DFT results

AsSe2 (space group C2/m) by r²SCAN+D3(BJ) → mean distance from As to its 5 nearest neighbours 2.659 Å